clean MgO(100) surface, Cl atom (bonded to Ta, and to Mg of the surface; one of 4 alike) of intact adsorbed TaCl5, θ = 0.71 nm⁻² by r2SCAN on r2SCAN+rVV10 geometries (remark: a bond of the surface opens) → Bader charge of Cl (ground state) -0.63 e, Bader charge of Cl (with the core hole, counting its charge) 0.03 e, adsorbate's gain of Bader electrons with the core hole (which overstates the charge transfer) 0.15